First-principles data

Compound	Space group	Theory	Static dielectric constant	measured
BaSnO3	Pnma	DFT (r2SCAN)	12.5	BaSnO3 (perovskite, Pm-3m): static permittivity 20 (ceramic)